Crystal & Case & Theory & Remark & Result \\
\hline
unpassivated germanium (100) in the p(2×2) tilted-dimer structure & Ta atom (in C8H24N4Ta; bonded to 4 N, and to Ge of the surface) of reacted Ta(NMe2)5 (split into C8H24N4Ta (on Ge) and C2H6N (on Ge)), coverage 0.78 per nm² & r2SCAN+rVV10 & other products may be lower & minimum Ta–N bond length 1.97 Å; longest Ta–N bond 2.03 Å; Ta–Ge(surf) bond length 2.79 Å; Δz above the uppermost heavy atom of the adsorbate-free surface 2.5 Å \\
bare θ-TaN(0001), ending in Ta & surface Ta atom (bonded to 3 N, and to O of the adsorbate; level with the adsorbate-free surface's top heavy atom) beside reacted EtOH (split into C2H5O (on Ta) and H (on Ta)), coverage 1.12 per nm² & r2SCAN+rVV10 & the surface is metastable, as it has a lower form; other products may be lower & minimum Ta–N bond length 2.22 Å; longest Ta–N bond 2.26 Å; bond length between surface Ta and adsorbate O 2.07 Å \\